## ScIn<sub>2</sub>S<sub>4</sub> (Imma), neutral Cu at an interstitial site, 28-atom simulation cell, with respect to the elemental phases
optB88-vdW results
remark: doubtful: it includes the strain energy of another functional's geometry
ΔE<sub>f</sub>: 0.1 eV

## SnSi<sub>6</sub>C (P1), neutral Si-on-C antisite, 32-atom simulation cell, with respect to the elemental phases
DFT (PBEsol) results
ΔE<sub>f</sub>: -0.7 eV